Calculated properties

YGaAl4N6 (space group Cm), +1.5% biaxial strain in the (100) plane by GLLB-SC => electron band mass 0.29 m_0